Calculated properties

| Crystal | Symmetry | Case | Method | Change in volume [%] |
|---|---|---|---|---|
| trigonal ScAlP₂ | P3m1 | under 4 GPa pressure | GGA-PBE | -5.088 |